Computed values

Within r2SCAN+rVV10, tunisite (NaCa2Al4(CO3)4(OH)8Cl) is found to have a K_0 of 78 GPa.
Within r2SCAN, Cu3Al (space group P63/mmc, hexagonal) is found to have a Bader volume averaged over Cu sites of 13.7 Å^3 and a Bader volume averaged over Al sites of 7.2 Å^3.
Within HSE06, C20H12Ag2O4 (space group C2/c, monoclinic) is found to have a calculated VBM–CBM gap of 3.72 eV.
Within r2SCAN+rVV10, Cs2Pd2RhS4 (space group Fmmm, orthorhombic) is found to have a Pd local moment of 0.05 μB, a Rh local moment of 0.65 μB and a S local moment of 0.03 μB.
Within r2SCAN, GdRh2In (space group P4/mmm, tetragonal) is found to have a plasma frequency of 2.78 eV, a r.m.s. Fermi speed of 5.59 ×10⁵ m/s, a product of resistivity and mean free path of 37.9 ×10⁻¹⁶ Ω m², an ω_p,min of 2.61 eV, a maximum plasma frequency of 3.11 eV and a ρλ along the most favorable axis of 28.2 ×10⁻¹⁶ Ω m².
Within r2SCAN+rVV10, rhombohedral acetamide (C2H5NO) is found to have an enthalpy of formation of -0.46 eV/atom.
Within r2SCAN, VAuGa (space group P21/m, monoclinic) is found to have a DOS(E_F) of 0.27 per eV per atom.
Within r2SCAN, MoRh2Pt2 (space group C2/m, monoclinic) is found to have a 4d orbital population per Mo atom (occupied states) of 5.1, a Mo 4d-band center vs. E_F (occupied states) of -3.13 eV, a 4d orbital population per Rh atom (occupied states) of 8.2, a Rh 4d-band center vs. E_F (occupied states) of -2.93 eV, a 5d orbital population per Pt atom (occupied states) of 8.8 and a Pt 5d-band center vs. E_F (occupied states) of -3.94 eV.
Zr4RhZn3 (space group P4/mmm, tetragonal) was studied in r2SCAN, where its V_zz at the Rh nucleus equals -6.34 ×10²¹ V/m² and its EFG asymmetry parameter η at the Rh site equals 0.00.
Within r2SCAN, ScCu3Zn6 (space group P21/c, monoclinic) is found to have a volume per atom of 14.4 Å^3/atom.
Rb2SiH4 (space group P21/m, monoclinic) was studied in r2SCAN shifted to the HSE06 gap, where its refractive index extrapolated to infinite wavelength equals 1.71, its electronic part of the relative permittivity (ε_el) equals 2.91, its n at 589 nm equals 1.77, its long-wavelength refractive-index anisotropy equals 0.029, its Δn(589 nm) equals 0.034 and its Abbe number (ν_d) equals 14.
Within r2SCAN, Y5Ga3 (space group P63/mcm) is found to have a ρλ along the worst axis of 47.3 ×10⁻¹⁶ Ω m² and a transport spin polarization P_t of -4 %.
Cs2SiCl6 (space group Fm-3m, cubic) was studied in r2SCAN+rVV10, where its first-neighbor distance r(Si–Cl) equals 2.23 angstrom and its first-neighbor distance r(Cs–Cl) equals 3.58 angstrom.
Mg2Au8Ge (space group Immm, orthorhombic) was studied in HSE06, where its calculated VBM–CBM gap equals 0.00 eV.
Within r2SCAN, Mg2Zr3Rh3 (space group P63/mcm, hexagonal) is found to have a 4d orbital population per Zr atom (occupied states) of 3.0, a Zr 4d-band center vs. E_F (occupied states) of -2.27 eV, a 4d orbital population per Rh atom (occupied states) of 8.5 and a Rh 4d-band center vs. E_F (occupied states) of -2.82 eV.
C4H6F4Li2N2O11S4 (space group P-1, triclinic) was studied in r2SCAN+rVV10, where its 3p orbital population per S atom (occupied states) equals 1.4, its occupied S 3p band center relative to the valence band maximum equals -6.99 eV, its 2p orbital population per O atom (occupied states) equals 4.7, its occupied O 2p band center relative to the valence band maximum equals -3.05 eV, its 2p orbital population per F atom (occupied states) equals 5.4 and its occupied F 2p band center relative to the valence band maximum equals -5.10 eV.
Within HSE06, FrGdZnSe3 (space group Cmcm, orthorhombic) is found to have a calculated E_g^dir of 3.00 eV and a calculated electronic band gap E_g with SOC included of 2.89 eV.
Within r2SCAN+U, AlVMoO6 (space group P42nm, tetragonal) is found to have an enthalpy of formation of -2.52 eV/atom.
Within r2SCAN, Cu6In (space group R-3, rhombohedral) is found to have a C_abs/V of a small sphere in water (400–700 nm) of 29 μm²/μm³ and a C_abs/V of a small sphere in water (700–1350 nm) of 1.4 μm²/μm³.
DyMoC2 (space group Pnma, orthorhombic) was studied in r2SCAN, where its partial DOS of Dy 5d states at E_F per eV and Dy atom equals 0.29, its partial DOS of Mo 4d states at E_F per eV and Mo atom equals 0.61 and its partial DOS of C 2p states at E_F per eV and C atom equals 0.20.
Ti2O(PO4)2 (space group P-1, triclinic) was studied in r2SCAN, where its stiffness coefficient c24 equals 10.4 GPa, its stiffness coefficient c25 equals -5.4 GPa, its stiffness coefficient c26 equals -21.0 GPa, its stiffness coefficient c34 equals 9.4 GPa, its stiffness coefficient c35 equals -37.3 GPa and its stiffness coefficient c36 equals -8.6 GPa.
PtH2Br4 (space group P-1, triclinic) was studied in r2SCAN+rVV10, where its 5d orbital population per Pt atom (occupied states) equals 8.8, its occupied Pt 5d band center relative to the valence band maximum equals -1.73 eV, its 1s orbital population per H atom (occupied states) equals 0.6, its occupied H 1s band center relative to the valence band maximum equals -6.03 eV, its 4p orbital population per Br atom (occupied states) equals 5.2 and its occupied Br 4p band center relative to the valence band maximum equals -2.81 eV.
Within r2SCAN+rVV10 shifted to the HSE06 gap, C13H12O6 (space group P21, monoclinic) is found to have a refractive index extrapolated to infinite wavelength of 1.68, an electronic part of the relative permittivity (ε_el) of 2.83, a n at 589 nm of 1.71, a long-wavelength refractive-index anisotropy of 0.185, a Δn(589 nm) of 0.203 and an Abbe number (ν_d) of 36.
AlV3O6 (space group C2, monoclinic) was studied in r2SCAN+U, where its Bader volume averaged over Al sites equals 3.8 Å^3, its Bader volume averaged over V sites equals 7.8 Å^3 and its Bader volume averaged over O sites equals 13.2 Å^3.
Within r2SCAN, TaCo2B3 (space group Pnma, orthorhombic) is found to have a Ta local moment of 0.05 μB.
Within r2SCAN, manganese metal (Mn) (space group P4132, cubic) is found to have a partial DOS of Mn 3d states at E_F per eV and Mn atom of 0.26.
Within r2SCAN, YMnIrSi2 (space group I-4m2, tetragonal) is found to have a partial DOS of Y 4d states at E_F per eV and Y atom of 0.37, a partial DOS of Mn 3d states at E_F per eV and Mn atom of 0.40, a partial DOS of Ir 5d states at E_F per eV and Ir atom of 0.32 and a partial DOS of Si 3p states at E_F per eV and Si atom of 0.15.
Mn3Se4 (space group P-1, triclinic) was studied in r2SCAN, where its stiffness coefficient c24 equals 8.2 GPa, its stiffness coefficient c25 equals 3.3 GPa, its stiffness coefficient c26 equals -8.5 GPa, its stiffness coefficient c34 equals -0.1 GPa, its stiffness coefficient c35 equals 5.3 GPa and its stiffness coefficient c36 equals -7.3 GPa.
Within r2SCAN, La4MgCo (space group F-43m, cubic) is found to have an interband ε_2 at 3 eV of 13 and an interband ε_2 at 5 eV of 3.5.
Ba3Ag2Sb4 (space group C2/m) was studied in r2SCAN+rVV10, where its K_0 equals 40 GPa.
PdV2Te6 (space group C2/m, monoclinic) was studied in r2SCAN+rVV10, where its 5p orbital population per Te atom (occupied states) equals 4.2 and its Te 5p-band center vs. E_F (occupied states) equals -2.80 eV.
Within r2SCAN, Mg2ZrGa (space group P4/mmm, tetragonal) is found to have an average net Bader charge per Zr atom of 0.07 e and an average net Bader charge per Ga atom of -2.23 e.